Simulation summary

YbIn2Sb2 (P-3m1) by MACE-MPA-0 (machine-learned potential) => formation energy -0.32 eV/atom
Ba3Lu4O9 (R3), +2.4% biaxial strain in the (10-10) plane, other dimensions held by r2SCAN (remark: doubtful: two programs disagree under PBEsol) => E_strained − E_unstrained 15.48 meV/atom